Simulation summary

Nb2PtAu (space group P4/mmm), on the lattice of Nb2PtNi by r2SCAN-L (remark: doubtful) => electronic density of states near the Fermi level (within about 0.2 eV) 0.599 states/eV per atom, average electron speed at the Fermi level 5.001 10⁵ m/s
LiTiTe$_2$ (space group P-3m1) by r2SCAN+SOC => electronic density of states near the Fermi level (within about 0.2 eV) 0.482 states/eV per atom, maximum spin magnetic moment on a single atom 0.924 Bohr magnetons, largest absolute orbital contribution to an atom's magnetic moment 0.028 Bohr magnetons
MoCo (space group P4/mmm), +2% biaxial strain in the (001) plane by BEEF-vdW => lowest ω$_{opt}$(Γ) (< 0 if imaginary) 167.4 1/cm
NbZr$_2$C (space group Cmcm), +3% biaxial strain in the (010) plane by PET-OMat-S (machine-learned potential) (remark: without LO-TO splitting) => ω$_{max}$(Γ) 443 1/cm
Sc$_2$ZrN$_3$ (space group Immm), -0.5% uniaxial strain along [010] by r2SCAN (remark: without LO-TO splitting) => ω$_{max}$(Γ) 554 1/cm
In2TeSe (space group Cm), +3% uniaxial strain along [010], other dimensions held by HSE06+D3 => calculated min. direct gap 1.442 eV, strain energy per atom 5.198 meV/atom, uniaxial stress (tension positive) 1.706 GPa
Na$_2$LiVS$_2$Se$_2$ (space group P2) by r2SCAN+D3(BJ)-ATM => calculated band gap 1.91 eV
Ba$_4$P$_2$FBr (space group P2/m) by r2SCAN (remark: without LO-TO splitting) => ω$_{max}$(Γ) 242 1/cm